Calculated properties

PBEsol gives ZnZr3C (space group Pm-3m) a B0 of 142 GPa.
SevenNet-l3i5 (machine-learned potential) gives Zr2NbMoC3 (space group R3m) a B0 of 192 GPa.
PBEsol gives Cu2AgPt (space group Cmmm) a B0 of 184 GPa.
PBEsol gives Al4PtSi (space group P4/mmm) a B0 of 109 GPa.
PET-MAD-S 1.6 (machine-learned potential) predicts that W2V3Nb (space group P3m1) has a B0 of 173 GPa.
PBEsol gives Hg3ZnTeSe3 (space group Cm) a B0 of 51 GPa.
PBEsol predicts that RhW2 (space group Fd-3m) has a B0 of 264 GPa.
PET-MAD-S 1.6 (machine-learned potential) predicts that MgCdAl4O8 (space group F-43m) has a B0 of 188 GPa.
HSEsol gives Al2ZnNiSr (space group I4mm) a B0 of 69 GPa.
PET-OMat-S+D3(BJ) (machine-learned potential) predicts that AlInCu2Te4 (space group I-4) has a B0 of 53 GPa.
r2SCAN gives CuZnP2O7 (space group P1) a B0 of 105 GPa.
PBEsol gives CrV3Zr2 (space group R-3m) a B0 of 161 GPa.
PBEsol predicts that LaSr2NaTe4 (space group P2/m) has a B0 of 35 GPa.
MACE-MPA-0 (machine-learned potential) predicts that Hf2MoNi (space group P4/mmm) has a B0 of 136 GPa.
PBEsol predicts that AgHfSc2 (space group P4/mmm) has a B0 of 85 GPa.
PBEsol predicts that AlLaSe2 (space group P21) has a B0 of 54 GPa.
PBEsol predicts that SnIn2CdO6 (space group R3) has a B0 of 157 GPa.
SevenNet-0 (machine-learned potential) predicts that Mg2Ba2O2SeTe (space group P3m1) has a B0 of 49 GPa.
PET-OMAD-S (machine-learned potential) gives Be2SeTe (space group I-42d) a B0 of 68 GPa.
PBEsol gives IrCo3Ge4 (space group Pm) a B0 of 182 GPa.
SevenNet-l3i5+D3(BJ) (machine-learned potential) gives ordered In0.5Ga0.5S (space group R3m) a B0 of 34 GPa.
PBEsol gives NbVMo4 (space group Cmmm) a B0 of 250 GPa.
PET-OMat-S (machine-learned potential) gives InAl3AsSb3 (space group Cm) a B0 of 49 GPa.
PET-MAD-S 1.6 (machine-learned potential) gives Ga2InNSb2 (space group Cm) a B0 of 62 GPa.
GFN1-xTB (tight binding) gives GaAl4P4As (space group Imm2) a B0 of 69 GPa.
rVV10 predicts that PbHfSe3Te (space group P3m1) has a B0 of 32 GPa.
CAM-B3LYP gives NaHSe (sodium hydrogen selenide) (space group P21/m) a B0 of 17 GPa.
rev-vdW-DF2 gives Ru3W (space group P4/mmm) a B0 of 319 GPa.
HSE06 predicts that Pt2NbZn (space group P4/mmm) has a B0 of 213 GPa.
SevenNet-l3i5 (machine-learned potential) gives ZnInZr6 (space group Pm-3) a B0 of 82 GPa.
PBEsol predicts that FrLuTe2 (space group P63/mmc) has a B0 of 31 GPa.
PBEsol predicts that Au2PtMg3 (space group P4/mmm) has a B0 of 104 GPa.